* GaAl3As2PSb (Cm, #8): LDA mixing energy relative to GaAl3P3Sb and GaAl3As3Sb in the R3m structure 2.394 meV per atom, directionally averaged hole effective mass (harmonic mean) 0.215 m0, highest Γ-point phonon frequency of the simulation cell 393.6 1/cm